First-principles data

Within r²SCAN+rVV10, orthorhombic BaGdITe$_{2}$ (Pnma) is found to have a mass density of 5.77 g/cm³ and a cohesive energy per atom of 4.39 eV/atom.
rhombohedral CaF$_{6}$Ge (R-3) was studied in r²SCAN, where its mass density equals 3.29 g/cm³, its energy above the convex hull of competing phases equals -38 meV per atom and its cohesive energy per atom equals 4.71 eV/atom.
Within r²SCAN+rVV10, orthorhombic CsPaSe$_{3}$ (Pnma) is found to have a mass density of 5.82 g/cm³, an energy above the convex hull of competing phases of 45 meV per atom and a cohesive energy per atom of 4.74 eV/atom.
HgNi2SbTe2 (P63/mmc) was studied in r²SCAN, where its mass density equals 7.87 g/cm³, its energy above the convex hull of competing phases equals 21 meV per atom, its cohesive energy per atom equals 3.01 eV/atom and its total density of states (TDOS) at E$_{F}$ equals 0.40 per eV per atom.
tetragonal manganese germanium diarsenide (I-42d) was studied in r²SCAN, where its mass density equals 4.91 g/cm³ and its cohesive energy per atom equals 3.40 eV/atom.
Within GGA-PBE, orthorhombic samarium cobalt oxide is found to have a mass density of 7.85 g/cm³ and an energy above the convex hull of competing phases of 10 meV per atom. As measured, SmCoO3 (Pnma) has a density of 8.04 g/cm³ (perovskite, from unit-cell volume).
cubic AuSn$_{2}$ (Fm-3m) was studied in r²SCAN, where its mass density equals 9.49 g/cm³, its cohesive energy per atom equals 3.34 eV/atom and its total density of states (TDOS) at E$_{F}$ equals 0.519 per eV per atom. Measurements on AuSn2 (Pbca) find a density of 10.168 g/cm³ (296.9 K, specific gravity of alloy at this composition).
Within GGA-PBE, tetragonal Bi$_{3}$Na$_{7}$ (I4/m) is found to have a mass density of 4.48 g/cm³, an energy above the convex hull of competing phases of 42 meV per atom, a cohesive energy per atom of 1.85 eV/atom and a total density of states (TDOS) at E$_{F}$ of 0.09 per eV per atom.